Computed values

[mBJ] IrCuK2H6 in P-3m1, (0001) in-plane biaxial strain of +1%, no out-of-plane cell relaxation: computed band-gap energy = 2.65 eV
[AM05] AlAu in P213: computed band-gap energy = 0.00 eV; vs lab value: AlAu (monoclinic B31, P21/m): band gap = 0 eV (metallic, no gap)